Calculated properties

[Boltzmann equation in r²SCAN+rVV10] tetragonal CdAg2SiTe4 (I-42m, No. 121): share of the lattice thermal conductivity that is tunnelling between modes at 300 K by the Boltzmann equation in r2SCAN = 13.43 %, ratio of the best direction's lattice thermal conductivity to the worst's at 300 K by the Boltzmann equation in r2SCAN = 1.29, lattice thermal conductivity in its worst direction at 300 K by the Boltzmann equation in r2SCAN = 0.63 W/(m K), mean width of the phonons, as a share of their frequency, at 300 K by the Boltzmann equation in r2SCAN = 5.34 %, mean lattice thermal conductivity in r2SCAN with dispersion forces at 300 K = 0.751 W/(m K)
[Boltzmann equation in r²SCAN] tetragonal Zn2HgMgSe4 (I-42m, No. 121): share of the lattice thermal conductivity that is tunnelling between modes at 300 K by the Boltzmann equation in r2SCAN = 4.00 %, ratio of the best direction's lattice thermal conductivity to the worst's at 300 K by the Boltzmann equation in r2SCAN = 1.22, lattice thermal conductivity in its worst direction at 300 K by the Boltzmann equation in r2SCAN = 2.34 W/(m K), mean width of the phonons, as a share of their frequency, at 300 K by the Boltzmann equation in r2SCAN = 2.20 %, mean lattice thermal conductivity in r2SCAN at 300 K = 2.7 W/(m K)
[Boltzmann equation in r²SCAN] orthorhombic ZnBa2As2 (Ibam, No. 72): share of the lattice thermal conductivity that is tunnelling between modes at 300 K by the Boltzmann equation in r2SCAN = 8.29 %, ratio of the best direction's lattice thermal conductivity to the worst's at 300 K by the Boltzmann equation in r2SCAN = 1.53, lattice thermal conductivity in its worst direction at 300 K by the Boltzmann equation in r2SCAN = 1.15 W/(m K), mean width of the phonons, as a share of their frequency, in r2SCAN at 300 K = 2.6 %, mean lattice thermal conductivity in r2SCAN at 300 K = 1.44 W/(m K)
[Boltzmann equation in r²SCAN] tetragonal In2GeS (I-42d, No. 122): share of the lattice thermal conductivity that is tunnelling between modes at 300 K by the Boltzmann equation in r2SCAN = 1.53 %, ratio of the best direction's lattice thermal conductivity to the worst's at 300 K by the Boltzmann equation in r2SCAN = 1.05, lattice thermal conductivity in its worst direction at 300 K by the Boltzmann equation in r2SCAN = 7.77 W/(m K), mean width of the phonons, as a share of their frequency, at 300 K by the Boltzmann equation in r2SCAN = 1.02 %, mean lattice thermal conductivity in r2SCAN at 300 K = 8.02 W/(m K)
[Boltzmann equation in r²SCAN] CaY2Te4 (P2/m): share of the lattice thermal conductivity that is tunnelling between modes at 300 K by the Boltzmann equation in r2SCAN = 2.83 %, ratio of the best direction's lattice thermal conductivity to the worst's at 300 K by the Boltzmann equation in r2SCAN = 2.13, lattice thermal conductivity in its worst direction at 300 K by the Boltzmann equation in r2SCAN = 1.97 W/(m K), mean width of the phonons, as a share of their frequency, at 300 K by the Boltzmann equation in r2SCAN = 1.28 %, mean lattice thermal conductivity in r2SCAN at 300 K = 3.23 W/(m K)
[Boltzmann equation in r²SCAN] orthorhombic GaYBa2Te5 (Cmc21, No. 36): share of the lattice thermal conductivity that is tunnelling between modes at 300 K by the Boltzmann equation in r2SCAN = 8.65 %, ratio of the best direction's lattice thermal conductivity to the worst's at 300 K by the Boltzmann equation in r2SCAN = 4.38, lattice thermal conductivity in its worst direction at 300 K by the Boltzmann equation in r2SCAN = 0.51 W/(m K), mean width of the phonons, as a share of their frequency, in r2SCAN at 300 K = 1.8 %, mean lattice thermal conductivity at 300 K by the Boltzmann equation in r2SCAN = 1.17 W/(m K)
[Boltzmann equation in r²SCAN] tetragonal trisodium orthovanadate (Na3VO4) (I-42m, No. 121): share of the lattice thermal conductivity that is tunnelling between modes at 300 K by the Boltzmann equation in r2SCAN = 7.00 %, ratio of the best direction's lattice thermal conductivity to the worst's at 300 K by the Boltzmann equation in r2SCAN = 1.08, lattice thermal conductivity in its worst direction at 300 K by the Boltzmann equation in r2SCAN = 4.88 W/(m K), mean width of the phonons, as a share of their frequency, at 300 K by the Boltzmann equation in r2SCAN = 2.70 %, mean lattice thermal conductivity in r2SCAN at 300 K = 5.1 W/(m K)
[Boltzmann equation in r²SCAN] orthorhombic AlZn2O2N (Cmc21, No. 36): share of the lattice thermal conductivity that is tunnelling between modes at 300 K by the Boltzmann equation in r2SCAN = 0.74 %, ratio of the best direction's lattice thermal conductivity to the worst's at 300 K by the Boltzmann equation in r2SCAN = 1.13, lattice thermal conductivity in r2SCAN at 300 K in the worst direction = 23.6 W/(m K), mean width of the phonons, as a share of their frequency, at 300 K by the Boltzmann equation in r2SCAN = 1.00 %, mean lattice thermal conductivity at 300 K by the Boltzmann equation in r2SCAN = 25.53 W/(m K)
[Boltzmann equation in r²SCAN] Mg3ZnO4 (Pm-3m): share of the lattice thermal conductivity that is tunnelling between modes at 300 K by the Boltzmann equation in r2SCAN = 2.68 %, ratio of the best direction's lattice thermal conductivity to the worst's at 300 K by the Boltzmann equation in r2SCAN = 1.00, lattice thermal conductivity in its worst direction at 300 K by the Boltzmann equation in r2SCAN = 23.12 W/(m K), mean width of the phonons, as a share of their frequency, at 300 K by the Boltzmann equation in r2SCAN = 1.52 %, mean lattice thermal conductivity at 300 K by the Boltzmann equation in r2SCAN = 23.12 W/(m K), mean lattice thermal conductivity in r2SCAN at 300 K in grains of 20 nm = 7.23 W/(m K)
[Boltzmann equation in r²SCAN] beta-trilithium tantalate (C2/c, No. 15): share of the lattice thermal conductivity that is tunnelling between modes at 300 K by the Boltzmann equation in r2SCAN = 22.99 %, ratio of the best direction's lattice thermal conductivity to the worst's at 300 K by the Boltzmann equation in r2SCAN = 1.07, lattice thermal conductivity in its worst direction at 300 K by the Boltzmann equation in r2SCAN = 2.84 W/(m K), mean width of the phonons, as a share of their frequency, at 300 K by the Boltzmann equation in r2SCAN = 4.32 %, mean lattice thermal conductivity in r2SCAN at 300 K = 2.92 W/(m K)
[Boltzmann equation in r²SCAN] spinel Sc2ZnO4: share of the lattice thermal conductivity that is tunnelling between modes at 300 K by the Boltzmann equation in r2SCAN = 3.55 %, ratio of the best direction's lattice thermal conductivity to the worst's at 300 K by the Boltzmann equation in r2SCAN = 1.00, lattice thermal conductivity in its worst direction at 300 K by the Boltzmann equation in r2SCAN = 15.25 W/(m K), mean width of the phonons, as a share of their frequency, in r2SCAN at 300 K = 1.8 %, mean lattice thermal conductivity in r2SCAN at 300 K = 15.25 W/(m K)
[Boltzmann equation in r²SCAN] perovskite scandium chromite: share of the lattice thermal conductivity that is tunnelling between modes at 300 K by the Boltzmann equation in r2SCAN = 10.58 %, mean width of the phonons, as a share of their frequency, at 300 K by the Boltzmann equation in r2SCAN = 2.13 %